First-principles data

natrite (disodium carbonate), (110) facet, half a layer of Na termination above O by r2SCAN → avg. surface energy γ_s 0.49 J/m^2, mean tensile surface stress τ (in-plane average) 0.1 N/m